{"formula": "Ag2ZnGeSe4", "sg": "I-4, #82", "xc": "r2SCAN+rVV10", "remark": "doubtful: it includes the strain energy of another functional's geometry", "E_f [eV per atom]": -0.37}
{"formula": "Sc2InYN4", "sg": "R3m, #160", "xc": "optB88-vdW", "remark": "doubtful: it includes the strain energy of another functional's geometry", "E_f [eV per atom]": -1.52}